At the r²SCAN+rVV10 level, a shorted capacitor of wurtzite Al0.67Sc0.33N (0001) between Rh-ended RhAl(001) electrodes (8 cation planes thick, ordered alloy with zigzag chains of the rarer cation, CsCl-type RhAl strained to fit the film, abrupt single-domain model, polarized from bottom to top, with one N moved from the film's outermost layer into the electrode at the top interface, one per 83 Å², neutral cell, planes counted from the interface that the polarization points away from) (remark: not checked against measurements; the electrode is strained by up to 5.3%) shows an out-of-plane polar cation-anion offset in cation plane 1 of 0.44 Å, an out-of-plane polar cation-anion offset in cation plane 2 of 0.47 Å, an out-of-plane polar cation-anion offset in cation plane 3 of 0.47 Å, an out-of-plane polar cation-anion offset in cation plane 4 of 0.47 Å, an out-of-plane polar cation-anion offset in cation plane 5 of 0.47 Å and an out-of-plane polar cation-anion offset in cation plane 6 of 0.47 Å.
At the HSE06 level, a manganese dopant on a gallium site in wurtzite gallium(III) nitride (charge +1, spin 3/2, about Cs symmetry, nucleus: N with 1 Mn at 1.88 Å and 3 Ga at 2.00 to 2.01 Å, 1.88 Å from the atom with the most spin) shows a net p spin on the atom (in its PAW sphere) of -0.088 electrons.
At the HSE06 (partly with r²SCAN force constants) + T-matrix and Boltzmann transport level, titanium in an interstitial position in 4H-silicon carbide (4H polytype, charge +2, 2 unpaired electrons, no free-carrier scattering, 1e20 defects/cm³, 300 K, relaxation-time approximation) (remark: the same calculation in r2SCAN missed its lab check on dopants that give free carriers; the defect's scattering is probably a little low; leaves out scattering by the defect's spin or reorientation; from a small supercell, whose images affect the defect strongly) shows a phonon frequency (below which 50% of the heat is carried) of 3.0 THz and a phonon mean free path (below which 50% of the heat is carried) of 1300 nm.
At the LAK on r²SCAN geometries level, a Zn atom (neighbours O at 1.86, 1.89 and 1.96 Å; nearest metal Ga at 2.94 Å; 2.38 Å from the defect) at an O vacancy (charge +2; the missing O was bonded to 1 In and 2 Zn; nearest metals Zn at 2.0 Å, Zn at 2.4 Å, In at 2.7 Å, Ga at 3.1 Å and Ga at 3.5 Å) in amorphous InGaZnO_x (In/Ga/Zn molar ratio 1/1/2) (remark: such values missed their lab check; a learned potential made the glass) shows a quadrupole coupling C_Q of ⁶⁷Zn of 52.1 MHz and a field-gradient asymmetry η of 0.47.